Computed values

| crystal | symmetry | method | r2SCAN electron-phonon coupling constant λ at a doping of 0.1 holes per atom | Allen–Dynes log-average phonon frequency (0.1 holes/atom, r2SCAN) [meV] | superconducting critical temperature T$_c$ at a hole doping of 0.1 per atom (anisotropic theory, r2SCAN) [K] | r2SCAN superconducting transition temperature at a doping of 0.1 holes per atom [K] | expt. |
|---|---|---|---|---|---|---|---|
| Zn4Te3Se | P-43m | r2SCAN | 0.28 | 9.6 | 0.0 | 0.0 | - |
| MgGaSiAs3 | C2221 | r2SCAN | 0.70 | 13.0 | 5.0 | 4.7 | - |
| monoclinic Ga$_2$InSb$_3$ | Cc | r2SCAN | 0.32 | 11.2 | 0.0 | 0.0 | - |
| rhombohedral ordered Sn$_{0.25}$Ge$_{0.75}$Te | R3m | r2SCAN | 0.46 | 8.1 | 0.9 | 0.7 | - |
| rock-salt InN | Fm-3m | r2SCAN | 0.17 | 31.3 | 0.0 | 0.0 | InN (P63mc): superconducting temperature 3 K |
| trigonal Bi$_2$S$_3$Sn$_2$Te$_2$ | P$\bar{3}$m1 | r2SCAN | 1.71 | 10.7 | 18.9 | 18.2 | - |
| monoclinic MgP$_4$Si$_2$Zn | C2 | r2SCAN | 0.65 | 19.7 | 6.6 | 5.8 | - |
| cubic zirconium(IV) nitride | - | r2SCAN | 0.60 | 32.6 | 7.7 | 7.4 | - |
| rhombohedral InPSZn | R3m | r2SCAN | 0.29 | 13.4 | 0.0 | 0.0 | - |
| Ag2HgSnS4 | Pmn21 | r2SCAN | 0.43 | 6.8 | 0.4 | 0.3 | - |
| monoclinic Ag$_2$In$_2$SeTe$_3$ | C2 | r2SCAN | 0.32 | 5.9 | 0.0 | 0.0 | - |
| orthorhombic Cd$_2$HgSeTe$_2$ | Cmc2$_1$ | r2SCAN | 0.26 | 5.2 | 0.0 | 0.0 | - |